crystal & case & theory & remark & result \\
\hline
H interstitial at the SiO$_2$/Si$_{0.75}$Ge$_{0.25}$(110) interface (Si$_{0.75}$Ge$_{0.25}$ strained to Si) & z = 0.4 Å into a-SiO$_2$ (z = 0 at interface 1), nearest bonded atoms 1 Si at q = +1 and 1 Si at q = -1 & r2SCAN & one site in one model; its rebonding leaves an atom further out short of a bond; the same calculation in HSE06 missed its lab check & (+1/-1) charge transition level above the VBM of Si$_{0.75}$Ge$_{0.25}$ 0.25 eV \\
I* on Ru(0001) with 2.9 pre-adsorbed PF$_3$* per nm² & supercell area of 1.02 nm² & rev-vdW-DF2 & - & total net Bader charge summed over the adsorbate atoms -0.08 e; Δφ on adsorption -0.27 eV; largest harmonic frequency of the adsorbed species 135 cm⁻¹ \\
gaseous WCp(CO)(NO) & name: carbonyl(cyclopentadienyl)(nitrosyl)tungsten & G0W0@ωB97X-D3(BJ)//ωB97X-D3(BJ) & not checked against measurements; a ground state's spin is unsure & binding energy of occupied level 19 counted down from the HOMO, degenerate levels counted once 33.7 eV \\
HfO$_2$/SiO$_2$/Si$_{0.75}$Ge$_{0.25}$(001) (channel strained to Si) & O atom (bonded to 2 Si at 1.61 to 1.64 Å with an angle of 145°; 3.5 Å from the defect's centre; 1.0 Å into the amorphous SiO2 from the Si0.75Ge0.25/SiO2 interface at the channel's upper face) at an O vacancy with added H and OH (charge 0; 0.2 Å into the amorphous SiO2 from the Si0.75Ge0.25/SiO2 interface at the channel's upper face) in a stack & HSE06 ΔSCF & atoms' shifts narrowly missed their lab check; one small model of the interface; the alloy is an ordered stand-in & change in the same atom's O 1s binding energy on introducing the defect 0.16 eV \\
hydroxylated hexagonal La2O3(0001), with 10.0 OH per nm² & band of the bend of OH bonded to three La (the highest in wavenumber of 3 such; one mode per cell) at the reacting site after the step O-H* + HfCl4 → O-HfCl3* + HCl, 1.2 nm² cell & rev-vdW-DF2 & such values missed their lab check in r2SCAN+rVV10; one of several forms of this termination; the product may have lower forms & harmonic vibrational frequency 695 cm⁻¹ \\
near-interfacial V_Si center in an Al$_2$O$_3$-on-Si(001) stack & 0.2 Å into the Si from interface 1, the upper (001) face of Si against Al2O3, at a site bonded to 2 O + 2 Si & HSE06 & one site in one model; the carrier is trapped on other atoms nearby; its rebonding leaves an atom further out short of a bond & total spin moment in charge state -2 0.00 μ_B; d(O–O), shortest across the vacancy in the -2 charge state 2.39 Å \\
gaseous GeCl(OH)2 & name: chlorodihydroxogermanium & binary-encounter-Bethe (BEB) theory on G0W0 levels//ωB97X-D3(BJ) & not checked against measurements & total electron-impact ionization cross section at 70 eV 10.4 Å²; total electron-impact ionization cross section at 100 eV 10.2 Å²; total electron-impact ionization cross section at 200 eV 8.26 Å²; total electron-impact ionization cross section at 500 eV 4.91 Å²; total electron-impact ionization cross section at 1000 eV 2.99 Å² \\
non-crystalline In–Ga–Zn oxide with [In]:[Ga]:[Zn] = 3:1:2 & O atom (bonded to 3 In and 1 Zn; 3.99 Å from the defect) at interstitial H (charge -1; as H on metal; nearest metals In at 1.8 Å, Zn at 2.0 Å, Ga at 2.7 Å, In at 2.8 Å and Zn at 2.9 Å) & r2SCAN & such values missed their lab check; a learned potential made the glass; usually not the lowest form at this charge; includes a lasting rearrangement of the glass & ¹⁷O quadrupolar coupling constant C_Q -1.67 MHz; EFG tensor asymmetry 0.88 \\
thermal ALD of HfSi on Si-terminated HfSi(210) (axes b < c < a) from HfCpCl3, then Si2H6 & doses: 10 Pa for 2 s then 100 Pa for 10 s, with 5 s purges & a mean-field microkinetic model on rev-vdW-DF2 (worse than guessing on published processes) & this model missed its lab check; the model has no sink for the precursor's carbon, so any that stays limits growth; no growth of HfSi, with solid SiC favoured; that may be false, as this functional puts deposition too far uphill & net areal density of Hf atoms added per cycle at 100 °C 0.00 atoms/nm²; net areal density of Si atoms added per cycle at 100 °C 0.00 atoms/nm²; net areal density of Hf atoms added per cycle at 200 °C 0.00 atoms/nm²; net areal density of Si atoms added per cycle at 200 °C 0.00 atoms/nm²; net areal density of Hf atoms added per cycle at 300 °C 0.00 atoms/nm²; net areal density of Si atoms added per cycle at 300 °C 0.00 atoms/nm² \\
Ir(hfac)(CO)$_2$* → Ir(CF$_3$C(O)CC(CF$_3$)O)(CO)$_2$* + H* on Ir(211) at 5.5 CH$_3$ per nm² precoverage & 1.82 nm² cell, hfac: hexafluoroacetylacetonate & harmonic transition-state theory on optB88-vdW//rev-vdW-DF2 & the same calculation in rev-vdW-DF2 missed its lab check on clean surfaces' barriers; may be too fast, as any rise to the separated fragments isn't counted & log10 of the forward rate constant in s⁻¹ at 200 °C 6.2; log10 of the forward rate constant in s⁻¹ at 300 °C 7.5; log10 of the forward rate constant in s⁻¹ at 400 °C 8.4; log10 of the probability of reaction per impinging gas molecule at 300 °C, provided the layer does not block it 0.0 \\
perovskite BaZrO$_3$ with 2 Nd substituting for Ba and 1 Ba vacancy per 8 formula units & lowest-energy supercell configuration found, free of stress, orthorhombic Pmm2, pseudocubic cell edges a ≤ b ≤ c & PBEsol on r²SCAN+rVV10 geometries & this method missed its lab check & optical dielectric constant along the a axis 4.83; high-frequency relative permittivity ε$_∞$ in the b direction 4.91; high-frequency relative permittivity parallel to the c axis 4.90 \\
shorted MIM capacitor with a wurtzite AlN(0001) dielectric and Al(111) electrodes & 8 cation planes thick, fcc Al strained to fit the film, abrupt single-domain model, polarized from bottom to top, with one N vacancy in the layer of cation plane 7 from the bottom, one per 58 Å², neutral cell, planes counted from the interface that the polarization points away from & r²SCAN+rVV10 & not checked against measurements; an electrode reconstructed & local density of states at the Fermi energy in cation plane 7 0.0055 per eV per cation; local density of states at the Fermi energy in cation plane 8 0.037 per eV per cation \\